DFT results

formula  system  theory  remark  result
aluminum-doped Hf0.5Zr0.5O2, monoclinic P21/c polymorph, 6.25% cation-site substitution, 1.56% of O sites vacant as compensation  epitaxially strained to the (001) plane of the polar phase at 0% biaxial strain, in its own lowest-energy orientation, single Hf15Zr15Al2O63 SQS  LDA  not checked against measurements  one third of the trace of the static dielectric tensor at fixed strain 18.1; out-of-plane static permittivity at fixed strain, long axis along the film normal and twofold axis in plane 15.4; ⟨ε∞⟩ 5.05; lowest principal static κ at fixed strain 15.1; middle principal static relative permittivity at fixed strain 19.3; largest eigenvalue of the static dielectric tensor at fixed strain 20.1
InGaZnO4 in the amorphous state  H atom (neighbours Ga at 1.56 Å (which has 4 O); nearest O at 2.82 and 2.83 Å) at an O vacancy holding one H (charge 0; as H on metal; the missing O was bonded to 2 Ga and 1 Zn; nearest metals Ga at 1.9 Å, Zn at 2.5 Å, Ga at 2.9 Å, Ga at 3.0 Å and In at 3.6 Å)  HSE06 on r2SCAN geometries  not checked against measurements; a learned potential made the glass; this form is never the stable one in HSE06  isotropic hyperfine constant A_iso of ¹H 3 MHz; principal ¹H hyperfine coupling constant of least magnitude 1.5 MHz; principal hyperfine parameter Aii of ¹H (second largest in magnitude) 1.8 MHz; A_max(¹H) (hyperfine principal value of largest magnitude) 5.7 MHz
O-vacancy defect near the interface of an amorphous SiO2 film on amorphous InGaZnO4  2.2 Å into the amorphous InGaZnO4 from interface 2, total charge +2, reaction: H in the O vacancy + H on a nearby anion → the vacancy + H2  HISS  one path at one site in one model; not checked against measurements  energy of the transition state relative to the final state 0.15 eV
interstitial N2 molecule in 2:1:1 amorphous In-Ga-Zn oxide (ratio In:Ga:Zn)  site next to a void, relaxing at q = 0 to an N2 molecule with no N–metal bonds, Fermi level at the CBM, referenced to gas-phase N2  HISS  a learned potential made the glass; not checked against measurements; without dispersion; one site in one model  formation energy in charge state 0 1.11 eV
fully oxygen-covered TiN(111), with the O adatoms extending the N sublattice and a third of them carrying H  O atom (in CH3O3S, which has no bond to the surface; bonded to S; accepting an H bond from O; one of 3 alike) of reacted MeSO3H (split into CH3O3S (with no bond to the surface) and H (on O)), surface coverage 1.08 nm⁻²  PBEsol ΔSCF on r2SCAN+rVV10 geometries  its lab check passed, but had no case like this; an idealized termination; other products may be lower; the hole is probably overscreened in this small cell  O 1s core-level binding energy (CLBE, Fermi-level reference, aligned to one measured peak) 532.05 eV
reaction WOF4* + B* → WOF3* + BF* on the W(110) surface  -  RPBE//rev-vdW-DF2  -  activation energy Ea (reference: reactants adsorbed separately) 0.80 eV
pseudomorphic Ru on V(100)  -  rev-vdW-DF2  the same calculation in r2SCAN+rVV10 missed its lab check on wetting  layer 1 addition energy per atom, relative to the equilibrium bulk metal (negative: wets) -0.71 eV; energy cost per atom of growing monolayer 2 from strain-free bulk metal 1.05 eV; energy cost per atom of growing monolayer 3 from strain-free bulk metal 0.20 eV; difference in surface energy between the 1 ML-covered and clean substrate, film atoms referenced to the bulk metal -1.28 J/m²; Eb(1 ML) = (E_slab + N E_atom − EML/slab)/N 7.87 eV; ΔE_bury per atom (first ML beneath one substrate layer) 0.09 eV
amorphous phase of In-Ga-Zn-O with 1:2:1 cation stoichiometry  In atom (bonded to 6 O; 3.52 Å from the defect) at an O vacancy holding one H (charge -1; as H on metal; the missing O was bonded to 1 Ga and 3 Zn; nearest metals Zn at 1.7 Å, Zn at 1.8 Å, Zn at 2.3 Å, Ga at 2.8 Å and In at 3.5 Å)  r²SCAN  not checked against measurements; a learned potential made the glass; metals trap two of the electrons, and in HSE06 such forms are almost never as stable as charge +1; without the cell's charged background, about 0.2 eV higher per unit of positive charge; with the core hole its sign may differ  initial-state In 1s core-level binding energy shift relative to the In average in the defect-free film -0.67 eV; In 1s binding energy shift without final-state effects, relative to the same atom in the absence of the defect -0.15 eV
beta-silicon nitride  Ti_Si center, most favourable atomic arrangement for each defect charge  HSE06  the supercell may bias an open shell's anisotropy; not checked against measurements  P_min (q = -2, EF at VBM), lowest principal value of the elastic dipole tensor Pij (P > 0 for expansion) 9.1 eV; P2 (principal elastic dipole components ordered P1 ≤ P2 ≤ P3, positive = expansive), q = -2, EF = E_VBM 23.1 eV; largest principal value of the elastic dipole tensor in charge state -2 with the Fermi level at the VBM (positive for lattice expansion) 24.8 eV
TiO2 (rutile)  P42/mnm phase, (110) film under 25% of the coherent epitaxial strain for IrO2  HSE06 on r2SCAN+rVV10 geometries  not checked against measurements; its symmetry isn't settled; one mode may be slightly unstable  computed band gap 3.38 eV
ZrCl4 adsorbed on α-quartz SiO2(0001) with 9.7 geminal silanols per nm²  coverage 0.70 per nm², intact  RPA+rSE@PBEsol//r2SCAN+rVV10  not checked against measurements  E_slab+ads − E_slab − E_ads,free -1.20 eV
(2×2)-O/Ru(0001) (0.25 ML, hcp hollow)  C atom (bonded to H, C and S, and to O of the surface) of intact adsorbed thiophene, surface coverage 0.99 nm⁻²  r2SCAN on r2SCAN+rVV10 geometries  partly dissociated, with a bond stretched by over 18%; a bond of the surface opens  Bader charge on C in the ground state 0.71 e; Bader charge on C in the core-hole state, including the charge of the hole -0.36 e; increase in the adsorbate's Bader electron population with the core hole (an overestimate of the charge transfer) 1.28